DFT results

- Ti3ZnN (space group Cmcm): r²SCAN ρλ product along the least favorable axis 49.5 ×10⁻¹⁶ Ω m²